Formula, System, Functional, Remark, Result
β-Si3N4(0001) surface with 6.0 NH2 and 6.0 NH groups per nm², "etch step (*N)2(*NH)SiF + HF(g) + HF(g) → (*N)2SiF2···*NH2 + HF(g) (HF adding across the Si-N back bond (to *NH), with a second HF as the proton's relay), 1.50 nm^2 surface supercell", r²SCAN+rVV10, a proton is already shared or passed in the adsorbed state, ΔZPE for co-adsorbing both reactant molecules prior to reaction 0.17 eV
H/Ge(111) at a coverage of one H on every top-layer Ge atom, "etch step (*Ge)SiBr3 + HF(g) + H2O(g) → *GeH + H2O(g) + SiBr3F(g) (HF breaking the last Si-Ge back bond, with H2O as the proton's relay), supercell cross-section 1.25 nm²", r²SCAN+rVV10, -, ΔZPE for co-adsorption of both molecules prior to reaction 0.14 eV; ZPE correction to the reaction energy (separated reactants → separated products) 0.01 eV